Simulation summary

1. wurtzite GaN (P63mc), Sc on Ga's site next to Zn on Ga's site, charge 0, spin 1/2, about Cs symmetry, nucleus: Ga with 4 N at 1.91 to 1.95 Å, 3.82 Å from the atom with the most spin, mean of 2 alike: HSE (remark: the isotropic part lacks core polarization) isotropic hyperfine parameter a(⁶⁹Ga) -16.2 MHz, anisotropic part (A∥ − a$_{iso}$)/2 of the ⁶⁹Ga hyperfine interaction -0.28 MHz